B2 VRu (110) surface (Pm-3m, no. 221), 6.3 Å thick film | DFT-r2SCAN | DOS near E_F (about ±0.2 eV) 0.854 states/eV per atom
BaGa4O7 (C2/c, no. 15), N substitutional on O (site 3 of 4), 1 out of 14 | DSH | computed widest DOS gap near the Fermi level E_F 5.058 eV | computed highest occupied to lowest unoccupied eigenvalue gap 5.058 eV | net spin magnetization integrated over the cell 1 μB | max. atomic spin moment m_s 0.704 μB
TaO2I (Cmcm, no. 63), freestanding sheet, 1 monolayer | r2SCAN+D3(BJ) | effective mass of electrons 0.32 m0
Co5Si (P4/mmm), (101) surface, 9.9 Å film | DFT-PBEsol | DOS near E_F (about ±0.2 eV) 0.963 states/eV per atom | spin polarization ratio near the Fermi energy -54.76 % | max. atomic spin moment m_s 1.894 μB
rhodium(III) bromide (C2/m, no. 12), freestanding sheet, number of layers: 4 | r2SCAN+D3(BJ) | cleaving energy 0.26 J/m2
LaRuGe (P4/nmm, no. 129), neutral interstitial H atom, relative to the pure elements, supercell of 24 atoms | DFT-PBEsol | E_form -0.62 eV
Au3Cu2, film, in (001) orientation,, ~13 Å slab cut parallel to the {111} planes of the tetragonal parent structure | DFT-PBEsol | lattice parameter a 3.990 Å | b-axis length 8.363 Å | mean nearest-neighbour distance 2.610 Å | geometric thickness (center to center of the outermost atoms) 11.98 Å
β-MoGe2 (I4/mmm), V substituting for Mo, 1 in 9 | DFT-HSE06 | substitution energy 0.15 eV
Cd4SnS3Te2 (Cm, no. 8), neutral Te monovacancy (next to 3 Cd and 3 Sn), calculated in a cell of 30 atoms | optB88-vdW | DOS near E_F (about ±0.4 eV) 0.180 states/eV per atom
MgCd4S3Te2 (I-4m2), (100) surface, 4.3 Å film | TM | computed electronic band gap 1.73 eV
c-boron nitride, Co substitutional on B, with 12.5% cobalt | DD-RSH-CAM | computed highest occupied to lowest unoccupied eigenvalue gap 0.000 eV | net spin magnetization integrated over the cell 2 μB | max. atomic spin moment m_s 2.259 μB
VW2GeSi5 (110) surface (I4mm, no. 107), 9.0 Å thick film | DFT-HSE06 | electron work function 4.27 eV
Sc4Tl3InSe8 (R-3m, no. 166) | DFT-PBEsol | ΔH_f -1.23 eV per atom
Heusler MgNi2In (Fm-3m, no. 225), Pb substitutional on Mg, 1 out of 8 | DFT-r2SCAN | DOS near E_F (about ±0.4 eV) 0.572 states/eV per atom
RbAlPH (P63mc, no. 186), Si substitutional on P, 1 out of 18 | DFT-r2SCAN | substitution energy 2.58 eV
PtTe (10-10) surface (P63/mmc, no. 194), 3.7 Å thick film | DFT-PBEsol | DOS near E_F (about ±0.2 eV) 0.348 states/eV per atom
MnAl5 (P21/m, no. 11), neutral Al monovacancy (site 4 of 4), Al-rich environment, 36 atoms per supercell | r2SCAN+rVV10 (remark: doubtful: the cells may be in different spin or electronic states, so their differences needn't come from the stated change) | E_form 0.14 eV
AgP2F12 (P-1), sheet, 2 layers | vdW-DF-cx | electron work function 9.59 eV
MgRh3B (C2, no. 5), Cd substitutional on Mg, 1 out of 6 | DFT-HSE06 | DOS near E_F (about ±0.4 eV) 0.514 states/eV per atom
WSi (110) surface (P4/nmm, no. 129), 11.2 Å thick film | DFT-PBEsol | surface energy γ 2.63 J/m2
CrFeIr2 (Pmm2, no. 25), Mo substitutional on Cr, 1 out of 8 | DFT-r2SCAN (remark: doubtful) | DOS near E_F (about ±0.4 eV) 0.721 states/eV per atom | spin polarization ratio near the Fermi energy -14.37 % | net spin magnetization integrated over the cell 9.171 μB | max. atomic spin moment m_s 3.093 μB
L12 Pt3In (311) surface (Pm-3m, no. 221), 3.6 Å thick film | DFT-r2SCAN | mean nearest-neighbour distance 2.651 Å | film thickness measured between the outermost atomic centers 4.667 Å | shortest interatomic distance d_min 2.605 Å
CoAu3Al6 (P3m1), (11-20) surface, 4.2 Å film | DFT-r2SCAN | surface energy γ 1.22 J/m2
SrInP (Pnma), (100) surface, 14.8 Å film | DFT-PBEsol | surface energy γ 0.82 J/m2